Calculated properties

[DFT-LDA] AgPdRhTi in No. 47: density of states N(E) averaged over approximately E_F ± 0.2 eV = 0.340 states/eV per atom, average band velocity magnitude at E_F = 2.834 10⁵ m/s
[GGA-PBEsol] CNTa₂ in No. 156, ε_biax = -3% in the (0001) plane, all other strains zero: density of states N(E) averaged over approximately E_F ± 0.2 eV = 0.540 states/eV per atom, average band velocity magnitude at E_F = 3.885 10⁵ m/s, strain energy = 36.86 meV/atom, mean biaxial stress (tension positive) = -15.80 GPa
[HSE] L12 Pt₃Ti in No. 221, uniaxially strained by +2% along [111], zero transverse strain: density of states N(E) averaged over approximately E_F ± 0.2 eV = 0.201 states/eV per atom, average band velocity magnitude at E_F = 3.717 10⁵ m/s, strain energy = 8.286 meV/atom, uniaxial stress (tension positive) = 8.641 GPa
[optB86b-vdW] Hf₄InNb₄Zn in No. 65: density of states N(E) averaged over approximately E_F ± 0.2 eV = 0.970 states/eV per atom